DFT results

With r²SCAN, we obtain for Sc₂SbSe [P6̄m2] a density of states at the Fermi level of 0.45 per eV per atom.
With r²SCAN, we obtain for La2Rh3IrP4 [P-4m2] a La 5d projected DOS at the Fermi level (states/eV per La atom) of 0.48, a La 4f projected DOS at the Fermi level (states/eV per La atom) of 0.093, a Rh 4d projected DOS at the Fermi level (states/eV per Rh atom) of 0.48, an Ir 5d projected DOS at the Fermi level (states/eV per Ir atom) of 0.85 and a P 3p projected DOS at the Fermi level (states/eV per P atom) of 0.26.
With r2SCAN+rVV10, we obtain for Tl3Cu2PdBr8 [P-3m1] a spontaneous magnetization of 0.016 T and an electron spin polarisation at εF of -18 %.
Calculations on IrRhAgO₆ [P3̄1c] with r²SCAN yield a density of states at the Fermi level of 0.58 per eV per atom.